First-principles data

Calculations on CoTi7N8 (space group Fm-3m, #225) with r2SCAN yield a compression modulus of 287 GPa.